DFT results

Formula  Case  Theory  Remark  Number of ruptured substrate bonds in the final configuration
adsorbate-free TiN(100)  one impact of a neutral 25 eV Cl atom, perpendicular impact, aimed 1.08 Å laterally from a surface N at the very top and 1.12 Å from a Ti atom 0.2 Å beneath the top, 0 K slab  r²SCAN molecular dynamics  not checked against measurements; an atom too slow to escape was removed all the same; one trajectory, not a mean  0.00